Calculated properties

Cu2SnMoSe6 in R3 (on the lattice of Cu2SnMoS6) was studied in DFT-r2SCAN, where its mean density of states in a window of roughly ±0.2 eV centred on E<sub>F</sub> equals 0.368 states/eV per atom.
AlB3N2Sb2 in P3m1 was studied in MS2 (remark: doubtful: it includes the strain energy of another functional's geometry), where its ΔH<sub>f</sub> equals 0.26 eV per atom.
In<sub>5</sub>Sn in R32, rhombohedral was studied in PW91, where its ΔH<sub>f</sub> equals 0.02 eV per atom.
Within RPBE, InBiF<sub>4</sub> in Cmmm, orthorhombic is found to have a mean atomic volume of 22.5 Å^3/atom.
Within optB88-vdW, rutile SnO<sub>2</sub> is found to have a hole conductivity effective mass (directional harmonic mean) of 1.574 m0.
ZrPtNi<sub>2</sub>Si<sub>4</sub> in Pm, monoclinic was studied in WC, where its mean density of states in a window of roughly ±0.2 eV centred on E<sub>F</sub> equals 0.370 states/eV per atom.
Within DFT-PBEsol, Cs<sub>2</sub>MnSe<sub>2</sub> in Ibam, orthorhombic (on the lattice of Cs2MnTe2) (remark: doubtful) is found to have a hole conductivity effective mass (directional harmonic mean) of 1.335 m0.
Within DFT-PBEsol, W<sub>3</sub>Ag<sub>2</sub> in Fmmm, orthorhombic (-1.2% biaxial strain in the (100) plane) is found to have a mean atomic volume of 15.9 Å^3/atom.